Calculated properties

crystal & case & method & remark & smallest distance between an chlorine atom and any copper atom [Å] & Bader-analysis charge state of the chlorine solute (negative = electrons gained) [e] & solute-induced expansion normal to the boundary (relative to the clean boundary) [Å] \\
\hline
fcc Cu Σ13 (320)[001] symmetric tilt GB with Cl at the boundary & substituting for Cu, 4.34 solute atoms per nm² & r²SCAN & the solute changed the boundary's structure & 2.26 & -0.61 & 0.47 \\